Simulation summary

[RPBE//r2SCAN+rVV10] CdF2(111) surface, reaction Cd* + F* + H2(g) → CdH* + HF(g) at a top Cd atom (originally bonded to 7 F), 1.50 nm² cell (remark: not checked against measurements; a state may be metastable): reaction energy of the ligand's uptake = 1.10 eV
[ωB97M-V//r2SCAN+rVV10] clean Y2O3(111) surface of the bixbyite phase, reaction Y(acnac)* + Hacnac(g) → Y(acnac)2* + H* (on O) (acnac = 4-iminopent-2-en-2-olate) at a top Y atom (originally bonded to 5 O), 1.94 nm² cell (remark: not checked against measurements; a state may be metastable): reaction energy of the ligand's uptake = -2.42 eV
[r2SCAN+rVV10] NiF2(110) surface, reaction Ni(NH3)* + NH3(g) → Ni(NH3)2* at a top Ni atom (originally bonded to 5 F), 1.20 nm² cell (remark: not checked against measurements): reaction energy of the ligand's uptake = -0.13 eV
[HSE06-D3(BJ)//r2SCAN+rVV10] fluorinated MgO(111), with 13.1 F per nm², reaction Mg* + F* + CH4(g) → Mg(CH3)* + HF(g) at a top Mg atom (originally bonded to 3 O and 3 F), 1.22 nm² cell (remark: not checked against measurements): reaction energy of the ligand's uptake = 2.95 eV
[rev-vdW-DF2//r2SCAN+rVV10] CaF2(111) surface, reaction Ca(NMe2)* + F* + Ga(NMe2)3(g) → Ca(NMe2)2* + GaF(NMe2)2(g) at a top Ca atom (originally bonded to 7 F), 1.52 nm² cell (remark: not checked against measurements; a state may be metastable): reaction energy of the ligand's uptake = 1.48 eV
[ωB97M-V//r2SCAN+rVV10] pristine hexagonal La2O3(0001), reaction LaCl3* + CO(g) → LaCl3(CO)* at a top La atom (originally bonded to 6 O), 1.20 nm² cell (remark: not checked against measurements; a state may be metastable): reaction energy of the ligand's uptake = 0.00 eV
[rev-vdW-DF2//r2SCAN+rVV10] fluorinated bixbyite In2O3(111), with 3.4 F per nm², reaction In* + PEt3(g) → In(PEt3)* at a top In atom (originally bonded to 3 O and 3 F), 1.78 nm² cell (remark: not checked against measurements; a state may be metastable): reaction energy of the ligand's uptake = -1.12 eV
[r2SCAN+rVV10] fluorinated m-HfO2(-111) with 18.3 F/nm², reaction HfBr3* + F* + HBr(g) → HfBr4* + HF(g) at a top Hf atom (originally bonded to 6 F; already out on the surface, 6.3 Å from its lattice site), in a rebuilt form of the surface, 1.31 nm² cell (remark: not checked against measurements; a state may be metastable; the surface has many rebuilt forms, and lower ones may exist; the surface is metastable, as it has a lower form): reaction energy of the ligand's uptake = 0.55 eV
[rev-vdW-DF2//r2SCAN+rVV10] SnF4(001) surface, reaction SnBr2* + F* + HBr(g) → SnBr3* + HF(g) at a top Sn atom (originally bonded to 6 F), 1.65 nm² cell (remark: not checked against measurements; a state may be metastable): reaction energy of the ligand's uptake = 0.06 eV
[ωB97M-V//r2SCAN+rVV10] δ-phase ZnCl2(100), reaction Zn* + SMe2(g) → Zn(SMe2)* at a top Zn atom (originally bonded to 4 Cl), 1.82 nm² cell (remark: not checked against measurements): reaction energy of the ligand's uptake = -0.72 eV
[rev-vdW-DF2//r2SCAN+rVV10] clean GeO2(110) (rutile), reaction Ge(HCOO)2* + HCOOH(g) → Ge(HCOO)3* + H* (on O) at a top Ge atom (originally bonded to 5 O), 1.43 nm² cell (remark: not checked against measurements; a state may be metastable; sensitive to the slab's thickness): reaction energy of the ligand's uptake = -0.81 eV
[rev-vdW-DF2//r2SCAN+rVV10] a-SiO2, 1.4 free OH per square nanometre, reaction Si(acac)* + Hacac(g) → Si(acac)2* + H* (on O) at a top Si atom (originally bonded to 4 O), 1.45 nm² cell (remark: not checked against measurements; a state may be metastable; another Si also takes a fifth neighbour, which the equation doesn't show; crowded by its periodic images; one patch of a glass that a learned potential made; the site is in a strained three-membered ring; the surface is metastable, as it has a lower form): reaction energy of the ligand's uptake = -0.51 eV
[RPBE//r2SCAN+rVV10] β-phase ZrF4(-111), reaction ZrI* + F* + SiI4(g) → ZrI2* + SiFI3(g) at a top Zr atom (originally bonded to 6 F), 1.80 nm² cell (remark: not checked against measurements): reaction energy of the ligand's uptake = 0.65 eV
[RPBE//r2SCAN+rVV10] HfF4(100) with one added HfF4 unit, reaction Hf* + F* + Ga(NMe2)3(g) → Hf(NMe2)* + GaF(NMe2)2(g) at the added Hf atom (originally bonded to 6 F), 1.52 nm² cell (remark: not checked against measurements): reaction energy of the ligand's uptake = 0.20 eV
[r2SCAN+rVV10] bare α-Al2O3(0001), reaction Al(OCH3)2* + CH3OH(g) → Al(OCH3)3* + H* (on O) at a top Al atom (originally bonded to 3 O), 1.37 nm² cell (remark: not checked against measurements): reaction energy of the ligand's uptake = -3.39 eV
[rev-vdW-DF2//r2SCAN+rVV10] LaF3(0001), reaction La(dmae)* + F* + Hdmae(g) → La(dmae)2* + HF(g) (dmae = 2-dimethylaminoethoxide) at a top La atom (originally bonded to 9 F), 1.33 nm² cell (remark: not checked against measurements; a state may be metastable; crowded by its periodic images): reaction energy of the ligand's uptake = 0.04 eV
[rev-vdW-DF2//r2SCAN+rVV10] (0001) surface of GaN with an F : top-Ga ratio of 3 : 4, reaction GaBr2* + F* + SiBr4(g) → GaBr3* + SiFBr3(g) at a top Ga atom (originally bonded to 3 N and 3 F), 1.40 nm² cell (remark: not checked against measurements; a state may be metastable; the polar slab has an unscreened field): reaction energy of the ligand's uptake = -0.97 eV
[rev-vdW-DF2//r2SCAN+rVV10] non-crystalline GaF3, reaction Ga(HCOO)* + F* + HCOOH(g) → Ga(HCOO)2* + HF(g) at a top Ga atom (originally bonded to 5 F), 1.39 nm² cell (remark: not checked against measurements; one site of one small amorphous model): reaction energy of the ligand's uptake = -0.21 eV
[RPBE//r2SCAN+rVV10] β-PbF2(111), reaction Pb* + F* + SiBr4(g) → PbBr* + SiFBr3(g) at a top Pb atom (originally bonded to 7 F), 1.35 nm² cell (remark: not checked against measurements; may include a rearrangement of the surface): reaction energy of the ligand's uptake = 0.14 eV
[rev-vdW-DF2//r2SCAN+rVV10] β-phase ZrF4(100), reaction Zr(CH3COO)2* + F* + CH3COOH(g) → Zr(CH3COO)3* + HF(g) at a top Zr atom (originally bonded to 6 F), 1.54 nm² cell (remark: not checked against measurements): reaction energy of the ligand's uptake = -0.19 eV
[RPBE//r2SCAN+rVV10] α-AlF3 (11-20) surface, reaction AlBr2* + F* + SiBr4(g) → AlBr3* + SiFBr3(g) at a top Al atom (originally bonded to 5 F), 1.39 nm² cell (remark: not checked against measurements; a state may be metastable): reaction energy of the ligand's uptake = 0.31 eV
[r2SCAN+rVV10] ScF3(100) surface at a six-coordinate site, reaction Sc(OCH3)* + F* + CH3OH(g) → Sc(OCH3)2* + HF(g) at a top Sc atom (originally bonded to 6 F), 1.62 nm² cell (remark: not checked against measurements): reaction energy of the ligand's uptake = 0.50 eV
[rev-vdW-DF2//r2SCAN+rVV10] amorphous HfOF2, reaction Hf(acac)3* + F* + Sn(acac)2(g) → Hf(acac)4* + SnF(acac)(g) at a top Hf atom (originally bonded to 6 F), 1.39 nm² cell (remark: not checked against measurements; a state may be metastable; crowded by its periodic images; one site of one small amorphous model): reaction energy of the ligand's uptake = 0.59 eV
[rev-vdW-DF2//r2SCAN+rVV10] LaCl3(10-10), reaction La(N2H4)* + N2H4(g) → La(N2H4)2* at a top La atom (originally bonded to 8 Cl), 1.96 nm² cell (remark: not checked against measurements; a state may be metastable): reaction energy of the ligand's uptake = -0.73 eV